DFT results

1. NbRh, (001)-oriented slab, ~11 Å thick, outermost Nb replaced by Ta: DFT (PBEsol) work function 4.56 eV
2. La2Rh2Au (P4/mbm), (100) face, 7.4 Å thick: DFT (PBEsol) work function 2.72 eV
3. ordered Ta0.25Nb0.75Ru (P4/mmm), (110) face, 10.7 Å thick: HSE12s work function 4.56 eV
4. Cu2PS4 (I-42m), (101) face, 13.8 Å thick: r2SCAN+D3(BJ) work function 5.85 eV
5. MgLaCu2 (P63/mmc), (10-10) face, 11.9 Å thick: r2SCAN+SOC work function 2.99 eV
6. Ca4ZrPd5 (P4/mmm), (110) surface, 9.7 Å film: r2SCAN meta-GGA work function 3.13 eV
7. Y2SnN (P63/mmc), (10-10) surface, 15.1 Å film: DFT (PBEsol) work function 3.29 eV
8. Ti3Cu2Al4 (C2/m), (001) face, 6.8 Å thick: r2SCAN meta-GGA work function 4.30 eV
9. Ca2Cu3Zn (P63/mmc), (10-10) surface, 9.2 Å film: r2SCAN meta-GGA work function 2.62 eV
10. Ti2Nb2C3 (C2/m), (001) face, 15.8 Å thick: HSE06 hybrid DFT work function 3.30 eV
11. Hf4CN3 (P-3m1), (10-10) face, 5.5 Å thick: r2SCAN meta-GGA work function 3.71 eV
12. BaMg2Ga6 (Immm), (100) face, 4.3 Å thick: AM05 work function 2.58 eV
13. La4InGa2 (R-3m), (10-11) face, 8.9 Å thick: r2SCAN+SOC work function 2.83 eV
14. Sc3AuAl2, (110) film, about 10 Å thick, with Zn for the outermost Al: HISS+SOC (remark: doubtful: this k-mesh is coarse for a metal) work function 3.78 eV
15. RhSb3S8 (R-3m), nanosheet, 2 ML: mBEEF work function 5.48 eV
16. YNi2Cu4 (I4/mmm), (101) face, 11.3 Å thick: r2SCAN meta-GGA work function 4.61 eV